Computed values

At the r²SCAN with a full core hole level, an O atom (neighbours Ga at 1.93 Å (which has 5 O), In at 2.11 Å (6 O), In at 2.27 Å (6 O)) in amorphous In-Ga-Zn-O (In:Ga:Zn = 1:4:1) (quenched, defect-free, sample ID 2, 1 eV broadening applied, energy calibrant: measured ZnO peak) (remark: such values missed their lab check; a learned potential made the glass) shows an energy of the 5th of 5 peaks in the oxygen K-edge X-ray absorption spectrum of 545.1 eV. At the r²SCAN with half a core hole level, an O atom (of a hydroxyl; neighbours In at 2.17 Å (which has 5 O), In at 2.37 Å (6 O), In at 2.55 Å (6 O); H at 0.993 Å; 0.99 Å from the defect) at interstitial H (charge +1; as a hydroxyl; nearest metals In at 2.4 Å, Zn at 2.6 Å, In at 2.6 Å, In at 2.9 Å and Ga at 3.0 Å) in amorphous In-Ga-Zn oxide (In:Ga:Zn = 3:1:1) (1 eV broadening, energy scale calibrated to ZnO's measured peak) (remark: such values missed their lab check; a learned potential made the glass) shows an energy of the 5th of 5 peaks in the oxygen K-edge X-ray absorption spectrum of 545.4 eV. At the LAK with a full core hole on r²SCAN geometries level, an O atom (neighbours Ga at 1.84 Å (which has 4 O), In at 2.20 Å (6 O), In at 2.21 Å (5 O)) in amorphous In-Ga-Zn-O (In:Ga:Zn = 2:3:1) (quenched, defect-free, sample ID 6, 1 eV broadening applied, energy calibrant: measured ZnO peak) (remark: such values missed their lab check; a learned potential made the glass) shows an energy of the 5th of 5 peaks in the oxygen K-edge X-ray absorption spectrum of 545.1 eV. According to LAK with a full core hole on r²SCAN geometries, an O atom (neighbours Ga at 1.86 Å (which has 4 O), Ga at 1.86 Å (4 O), Ga at 1.95 Å (5 O)) in amorphous Ga-Zn-O with Ga:Zn = 5:1 (defect-free melt-quenched model 4, after rearrangement to a lower-energy configuration, 1 eV broadening, energies calibrated against the measured peak of ZnO) (remark: such values missed their lab check; a learned potential made the glass) has an energy of the 5th of 5 peaks in the oxygen K-edge X-ray absorption spectrum of 545.7 eV.